Simulation summary

With RPBE, we obtain for a neutral vacancy on the bismuth sublattice in tetragonal Rb2Mg2SbBi (space group P4mm) (24-atom supercell, referenced to the pure elements) (remark: doubtful: it includes the strain energy of another functional's geometry) a defect formation enthalpy ΔHf of 2.55 eV.
Calculations on a neutral S vacancy (next to 3 W) in NbWS4 (space group P-6m2) (24-atom cell, from the pure elements) with PBE+D3(BJ) yield a defect formation enthalpy ΔHf of 3.78 eV.
Calculations on a neutral vacancy on the titanium sublattice in rhombohedral HfTiBN (space group R3m) (28-atom supercell, referenced to the pure elements) with PET-OMat-S (machine-learned potential) yield a defect formation enthalpy ΔHf of 4.42 eV.
Calculations on a neutral Co vacancy in CoCuAl2 (space group P4/mmm) (32-atom cell, from the pure elements) with PET-OMat-S (machine-learned potential) yield a defect formation enthalpy ΔHf of 1.02 eV.
With AM05, we obtain for a neutral Ti vacancy (site 1 of 2) in Ti4Si3Ge (space group P2/m) (32-atom cell, from the pure elements) (remark: doubtful: it includes the strain energy of another functional's geometry) a defect formation enthalpy ΔHf of 2.00 eV.
Calculations on a neutral vacancy on the bismuth sublattice in tetragonal bismuth oxysulphide (space group I4/mmm) (25-atom supercell, referenced to the pure elements) with MACE-MPA-0+D3(BJ) (machine-learned potential) yield a defect formation enthalpy ΔHf of 5.03 eV.
With LDA, we obtain for a neutral vacancy on the copper sublattice in tetragonal Cu2NF (space group P-4m2) (32-atom supercell, referenced to the pure elements) (remark: doubtful: it includes the strain energy of another functional's geometry) a defect formation enthalpy ΔHf of 1.58 eV.
With MACE-MPA-0 (machine-learned potential), we obtain for a neutral vacancy on the tantalum sublattice (site 3 of 3) in hexagonal Ta6AlSiC4 (space group P-6m2) (48-atom supercell, referenced to the pure elements) a defect formation enthalpy ΔHf of 4.30 eV.
Calculations on a neutral O interstitial in In2MnFeO6 (space group P-6m2) (30-atom cell, from the pure elements) with GGA-PBE (remark: not the ground state) yield a defect formation enthalpy ΔHf of -0.38 eV.
With LDA, we obtain for a neutral Ag interstitial in Ag2CO3 (space group P21/m) (36-atom cell, from the pure elements) (remark: doubtful: it includes the strain energy of another functional's geometry) a defect formation enthalpy ΔHf of 2.12 eV.
Calculations on a neutral aluminum-on-palladium antisite defect in trigonal PdNiAl3 (space group P3m1) (30-atom supercell, referenced to the pure elements) with LDA (remark: doubtful) yield a defect formation enthalpy ΔHf of 1.94 eV.
With rSCAN, we obtain for a neutral Nb vacancy in NbWMoSi6 (space group I4mm) (36-atom cell, from the pure elements) (remark: doubtful: it includes the strain energy of another functional's geometry) a defect formation enthalpy ΔHf of 4.79 eV.
Calculations on a neutral Si vacancy in Si (space group Ia-3) (32-atom cell, from the pure elements) with GGA-PBEsol yield a defect formation enthalpy ΔHf of 1.71 eV. Measurements on Si (Fd-3m) find a vacancy formation energy of 3.6 eV (error 0.5 eV).
With GGA-PBEsol, we obtain for a neutral vacancy on the tin sublattice (site 2 of 2) in orthorhombic Sn4Ge2HfSiO16 (space group Fmmm) (24-atom supercell, referenced to the pure elements) (remark: doubtful: it includes the strain energy of another functional's geometry) a defect formation enthalpy ΔHf of 10.99 eV.
Calculations on a neutral Sn vacancy in L12 LaSn3 (space group Pm-3m) (32-atom cell, La-rich) with MACE-MPA-0 (machine-learned potential) yield a defect formation enthalpy ΔHf of -0.03 eV.
Calculations on a neutral Sb interstitial in CuPt-ordered Ga2AsSb (space group R3m) (28-atom cell, from the pure elements) with SevenNet-l3i5 (machine-learned potential) yield a defect formation enthalpy ΔHf of 2.56 eV.
Calculations on a neutral vacancy on the niobium sublattice in rhombohedral HfNbW2C3 (space group R3m) (28-atom supercell, referenced to the pure elements) with r²SCAN yield a defect formation enthalpy ΔHf of 4.78 eV.
With PET-OMat-S (machine-learned potential), we obtain for neutral interstitial carbon in monoclinic Ti3TaSi8 (space group Cm) (24-atom supercell, referenced to the pure elements) a defect formation enthalpy ΔHf of 2.27 eV.
Calculations on a neutral vacancy on the arsenic sublattice in tetragonal InAl2AsSb2 (space group I-4m2) (30-atom supercell, referenced to the pure elements) with SevenNet-0 (machine-learned potential) yield a defect formation enthalpy ΔHf of 2.91 eV.
With PET-MAD-S 1.6 (machine-learned potential), we obtain for a neutral vacancy on the tellurium sublattice (next to 2 Pb and 4 Sn) in orthorhombic PbSnTe2 (space group Cmmm) (biaxial ε∥ = -1% in (110) ({100} in cubic indices), 32 atoms/cell, μi from the pure elements) a defect formation enthalpy ΔHf of 2.15 eV.
With GGA-PBE, we obtain for a neutral lanthanum-on-platinum antisite defect (next to 4 Bi, 1 La and 3 Lu) in rhombohedral LuLaPt2Bi2 (space group R3m) (24-atom supercell, referenced to the pure elements) a defect formation enthalpy ΔHf of 4.92 eV.
Calculations on a neutral H interstitial in Al3N2P (space group P3m1) (24-atom cell, from the pure elements) with r²SCAN (remark: doubtful: it includes the strain energy of another functional's geometry) yield a defect formation enthalpy ΔHf of 0.28 eV.
With PET-OMat-S (machine-learned potential), we obtain for a neutral vacancy on the silicon sublattice in rhombohedral zinc silicon nitride (space group R-3m) (28-atom supercell, referenced to the pure elements) a defect formation enthalpy ΔHf of 6.63 eV.
With GGA-PBE, we obtain for a neutral vacancy on the barium sublattice in cubic ordered BaZr0.5Ti0.5O3 (space group Fm-3m) (40-atom supercell, referenced to the pure elements) (remark: doubtful: it includes the strain energy of another functional's geometry) a defect formation enthalpy ΔHf of 8.21 eV.